Simulation summary

SnGe4Si (space group Imm2), at 1.5 GPa / DFT-PBEsol / computed E<sub>g</sub> 0.00 eV